Computed values

HISS predicts that the (11-20) face of BaNi3 (space group R-3m, #166) (film thickness 4.1 Å) (remark: doubtful) has an E_vac − E_F of 2.78 eV.
r2SCAN gives the (110) face of Sc2IrPt (space group P4/mmm, #123) (film thickness 9.1 Å) an E_vac − E_F of 4.00 eV.
r2SCAN gives a (110) film of TaNiGa (about 12 Å thick, with Al for the outermost Ga) an E_vac − E_F of 4.40 eV.
HSE06 gives the (010) face of PtAg (space group Pmmn, #59) (film thickness 7.1 Å) (remark: doubtful) an E_vac − E_F of 5.13 eV.